Calculated properties

crystal, space group, case, theory, remark, result
ferroelectric lithium niobate, -, molybdenum interstitial defect, DD-RSH-CAM, a lower state may be missing; a further charge may be stable; the guest may have taken a host atom's site; this method missed its lab check, most positive stable charge state 6 e
cubic zinc telluride, -, zinc-site hafnium, DD-RSH-CAM, -, most positive stable charge state 2 e
orthorhombic germanium selenide, -, germanium-site hafnium, DD-RSH-CAM, a further charge may be stable, most positive stable charge state 2 e; lowest charge state that is stable 0.00 e
zinc-blende GeSi, -, germanium-site palladium, r2SCAN with HSE06 band edges, a further charge may be stable, most positive stable charge state 0.00 e
zinc-blende aluminum phosphide, F-43m, cobalt interstitial defect, DD-RSH-CAM, a lower state may be missing; a further charge may be stable; this method missed its lab check, most positive stable charge state 2 e; lowest charge state that is stable 0.00 e
anatase (titanium dioxide), -, palladium interstitial defect, r2SCAN with HSE06 band edges, a further charge may be stable; a lower state may be missing, most positive stable charge state 4 e; lowest charge state that is stable 0.00 e
HfZrO4, Cmmm, Gd on Hf's site, DD-RSH-CAM, a lower state may be missing; the carriers may be the host's own; a charge may not be stable; a further charge may be stable; this method missed its lab check, most positive stable charge state 1 e
InAl7N8, Cm, "Ni on In's site, an ordered alloy", HSE06, this method missed its lab check, most positive stable charge state 1 e; lowest charge state that is stable -1 e
hexagonal lanthanum oxide, P-3m1, silicon interstitial defect, r2SCAN with HSE06 band edges, a further charge may be stable; a lower state may be missing, most positive stable charge state 4 e; lowest charge state that is stable 0.00 e
monoclinic ZrO2, P21/c, interstitial P, DD-RSH-CAM, a lower state may be missing; this method missed its lab check, most positive stable charge state 5 e; lowest charge state that is stable -3 e
tetragonal BaTiO3, P4mm, interstitial P, HSE06, the perfect host is probably unstable at 0 K; a lower state may be missing; a further charge may be stable; this method missed its lab check, most positive stable charge state 5 e
YAG (Y3Al5O12), Ia-3d, interstitial W, DD-RSH-CAM, a lower state may be missing; a further charge may be stable; this method missed its lab check, most positive stable charge state 6 e; lowest charge state that is stable 0.00 e
alpha-quartz silica, P3_221, silicon-site gadolinium, r2SCAN with HSE06 band edges, a charge may not be stable; the carriers may be the host's own; this method missed its lab check, most positive stable charge state 3 e
ferroelectric lithium tantalate, R3c, tantalum-site ruthenium, DD-RSH-CAM, a further charge may be stable, most positive stable charge state 3 e; lowest charge state that is stable -3 e
B-niobium pentoxide, C2/c, molybdenum interstitial defect, DD-RSH-CAM, a lower state may be missing; a further charge may be stable; this method missed its lab check, most positive stable charge state 6 e; lowest charge state that is stable 0.00 e
ScAl7N8, Cm, "Cl on N's site, an ordered alloy, on the 2a site with 4 Al neighbours at a mean 1.94 Å", DD-RSH-CAM, -, most positive stable charge state 2 e; lowest charge state that is stable -1 e
cubic indium arsenide, F-43m, magnesium interstitial defect, r2SCAN+rVV10 with HSE06 band edges, a further charge may be stable; a lower state may be missing; this method missed its lab check, most positive stable charge state 2 e; lowest charge state that is stable 0.00 e
Al7BN8, Cm, "oxygen interstitial defect, atomically ordered alloy", DD-RSH-CAM, a lower state may be missing; a charge may not be stable; the guest may have taken a host atom's site; this method missed its lab check, most positive stable charge state 4 e
tetragonal lead titanate, P4mm, lead-site indium, HSE06, a further charge may be stable; not checked against measurements, most positive stable charge state 1 e; lowest charge state that is stable -1 e
zinc-blende cadmium sulfide, -, tantalum interstitial defect, DD-RSH-CAM, a lower state may be missing; a further charge may be stable; this method missed its lab check, most positive stable charge state 5 e; lowest charge state that is stable 0.00 e
As2Se3 (arsenic triselenide), C2/m, "selenium-site bromine, Wyckoff letter i, multiplicity 4, bonded to 3 As, mean bond length 2.62 Å", r2SCAN+rVV10 with HSE06 band edges, this method missed its lab check, most positive stable charge state 1 e; lowest charge state that is stable -1 e
hexagonal indium nitride, -, iron interstitial defect, r2SCAN with HSE06 band edges, a lower state may be missing; a charge may not be stable; a further charge may be stable; this method missed its lab check, most positive stable charge state 3 e
substitutional Cl on the S site in freestanding 1T-PtS2 monolayer, -, -, HSE06, -, "maximum stable charge state 1 e; stable charge state, min. -1 e"
zinc-blende indium phosphide, -, indium-site cobalt, DD-RSH-CAM, a further charge may be stable; this method missed its lab check, most positive stable charge state 0.00 e; lowest charge state that is stable -1 e